r2SCAN predicts that In9SnBi2 in P4/mmm (-0.5% biaxial strain in the (001) plane) has a density of states N(E) averaged over approximately E_F ± 0.4 eV of 0.478 states/eV per atom.

PBEsol gives NbVMo4 in P21/m a density of states N(E) averaged over approximately E_F ± 0.4 eV of 0.559 states/eV per atom.

HISS gives ZrC12 in Fm-3m (on the lattice of ZrB12) a density of states N(E) averaged over approximately E_F ± 0.4 eV of 0.327 states/eV per atom.

rev-vdW-DF2 gives ordered PtS0.2Se1.6Te0.2 in P3m1, trigonal (biaxially strained by +2.25% in the (0001) plane, cell otherwise fixed) a density of states N(E) averaged over approximately E_F ± 0.4 eV of 0.317 states/eV per atom, an E(ε) − E(0) of 14.22 meV atom⁻¹ and an average in-plane stress (tensile positive) of 4.759 GPa.